Computed values

With PBE, we obtain for a sheet of HfSn2STe4Se (remark: doubtful: it includes the strain energy of another functional's geometry) a mixing enthalpy ΔH_mix with respect to HfSn2SSe5 and HfSn2STe5 in the same 2D structure of 7.308 meV atom⁻¹.